First-principles data

PET-OMAD-S (machine-learned potential) run on Ge2Sn3 (space group R3m) (remark: without LO-TO splitting) finished: highest zone-center phonon frequency = 222 cm⁻¹
HSE06 run on PtGaAgZn (space group P4mm) (remark: doubtful) finished: mean Fermi velocity = 10.48 10⁵ m/s
LC-ωPBE+SOC run on Li2CaPbBr6 (space group R3) finished: volume = 28.5 Å³ per atom
TASK run on LiIBr2 (space group R-3m) finished: hole mass (harmonic mean over directions) = 1.159 m_e